formula  case  theory  remark  thermodynamic threshold energy at 0 K [eV]
the gas-phase dissociative ionization e⁻ + Nb(SiH3)Cl4 → NbCl4⁺ + SiH3 + 2 e⁻  -  B2GP-PLYP-D3(BJ)//ωB97X-D3(BJ)  not checked against measurements  9.18
CO⁺ + SnF4 + 2e⁻ fragmentation channel of gas-phase SnF4(CO) under electron impact  -  ωB97M-V//ωB97X-D3(BJ)  not checked against measurements  14.46
gas-phase negative ion formation via e⁻ + PF2Cl → PF2 + Cl⁻  -  ωB97M-V//ωB97X-D3(BJ)  not checked against measurements  0.16
gas-phase ion-pair formation e⁻ + ZrCl3(NHtBu) → ZrCl3⁻ + NHtBu⁺ (rearranged) + e⁻  -  PBE0-D3(BJ)//ωB97X-D3(BJ)  not checked against measurements; a ground state's spin is unsure  7.74
gas-phase ion-pair formation e⁻ + Co(NH2)(chd) → Co(NH2)⁻ + chd⁺ + e⁻  chd: 1,3-cyclohexadiene  ωB97M-V//ωB97X-D3(BJ)  not checked against measurements; a ground state's spin is unsure  8.79
gas-phase DI channel e⁻ + MoO2FCl → 2e⁻ + MoO2F⁺ + Cl  -  CCSD(T)//ωB97X-D3(BJ)  not checked against measurements; some of this molecule's thresholds have a large triples correction  13.75
gas-phase electron-impact dissociative ionization SbHBr2 + e⁻ → H⁺ + SbBr2 + 2e⁻  -  CCSD(T)//ωB97X-D3(BJ)  not checked against measurements  16.18
gas-phase dissociative ionization e⁻ + Ru(CO)3(tBu-dad) → Ru(CO)3⁺ + tBu-dad + 2 e⁻  tBu-dad: 1,4-di-tert-butyl-1,4-diazabutadiene  PBE0-D3(BJ)//ωB97X-D3(BJ)  not checked against measurements  10.21
gas-phase dissociative ionization e⁻ + ZnEt(nPr) → Zn(nPr) + C2H5⁺ + 2 e⁻  -  r2SCAN-D4//ωB97X-D3(BJ)  not checked against measurements  10.85
gas-phase negative ion formation via e⁻ + GeClBr → GeCl + Br⁻  -  B2GP-PLYP-D3(BJ)//ωB97X-D3(BJ)  not checked against measurements  0.23
reaction RuI(CO)2(g) + e⁻ → RuI(CO)⁺(g) + CO(g) + 2e⁻  -  CCSD(T)//ωB97X-D3(BJ)  not checked against measurements  10.19
the gas-phase dissociative ionization e⁻ + Sn(iPr) → Sn⁺ + iPr + 2 e⁻  -  PBE0-D3(BJ)//ωB97X-D3(BJ)  not checked against measurements  8.95